Computed values

compound; system; method; density of states within about 0.2 eV of the Fermi level [states/eV per atom]; largest spin moment on one atom [μB]; largest orbital moment on one atom, in size [μB]
Pd4Ni; (001)-cut slab, approximately 9 Å thick, {100} in cubic notation; PBEsol+SOC; 1.622; 0.887; 0.095